Calculated properties

Sr3SiO5 (I4/mcm), K substituting for Sr (8-fold site), 1 in 12 / PBEsol / substitution energy E_sub 4.03 eV
monoclinic Y₄CSeS₂ (P2/m), substitutional B impurity at the S site (site 2 of 2), 1 in 8 / LDA (remark: doubtful: it includes the strain energy of another functional's geometry) / substitution energy E_sub 5.49 eV
rhombohedral InGaN₂ (R3m), substitutional Se impurity at the N site (next to 1 Ga and 3 In), 1 in 14 / PBEsol / substitution energy E_sub 1.88 eV
trigonal ZrPtSe₂Te₂ (P3m1), substitutional Bi impurity at the Se site (next to 3 Zr), 1 in 8 / LDA (remark: doubtful: it includes the strain energy of another functional's geometry) / substitution energy E_sub 1.97 eV
Mg3Cd3S4Te2 (Cm), Zn substituting for Mg (site 1 of 3), 1 in 9 / PET-MAD-S 1.6 (machine-learned potential) / substitution energy E_sub 1.45 eV
A15 Nb3Al (Pm-3n), Zn substituting for Nb, 1 in 24 / PET-OMat-S (machine-learned potential) / substitution energy E_sub 0.15 eV
Hf5CuSb3 (P63/mcm), Bi substituting for Sb, 1 in 12 / PBEsol / substitution energy E_sub 0.96 eV
Cu3SbS4 (Pmn21), Ta substituting for Sb, 1 in 4 / vdW-DF2 (remark: doubtful: it includes the strain energy of another functional's geometry) / substitution energy E_sub -3.11 eV